MACE-MPA-0 (machine-learned potential) gives AlCoTa (Imma) a bulk modulus of 194 GPa.

LDA gives In2MgSr (Fm-3m) a bulk modulus of 41 GPa.

PET-OMat-S (machine-learned potential) predicts that Cu2AuPd (R3m) has a bulk modulus of 145 GPa.

GGA-PBEsol predicts that SnHgCu2SeS2Te (Cm) has a bulk modulus of 64 GPa.

PET-MAD-S 1.6 (machine-learned potential) predicts that BaZnCuSi (R3m) has a bulk modulus of 59 GPa.

HSE gives NbB4 (P63/mmc) a bulk modulus of 263 GPa.

GGA-PBEsol predicts that KHCl2 (C2/c) has a bulk modulus of 10 GPa.

GGA-PBEsol predicts that GaAg2SrGe (I4mm) has a bulk modulus of 70 GPa.